Computed values

With transition-state theory on r²SCAN+rVV10, we obtain for dimethylbis(methylcyclopentadienyl)hafnium adsorbed on a full inhibitor layer of bis(dimethylamino)dimethylsilane (bound by SiMe2(NMe2)2 + H* → SiC4H12N* + C2H7N; 2.1 per nm²), less one molecule per cell, on amorphous SiO₂ with 4.1 OH/nm² (supercell area of 1.45 nm²) (remark: not checked against measurements; one patch of a glass that a learned potential made; the reference layer relaxed to a lower form; the slab has a lower form; with estimated vibrations) a molecular desorption activation energy from the local Arrhenius slope at 250 °C of 0.76 eV, a log10 of the desorption prefactor of the molecularly adsorbed species in s⁻¹ at 250 °C of 18.4, a decadic logarithm of the molecular desorption rate constant in s⁻¹ at 150 °C of 9.3, a decadic logarithm of the molecular desorption rate constant in s⁻¹ at 250 °C of 11.0 and a decadic logarithm of the molecular desorption rate constant in s⁻¹ at 350 °C of 12.2.